| Formula | Space group | Theory | Density [g/cm³] | Energy above competing phases [meV/atom] | Cohesive energy [eV/atom] |
|---|---|---|---|---|---|
| Cl3Y2 | C2/m, No. 12 | r²SCAN | 3.58 | -56 | 4.60 |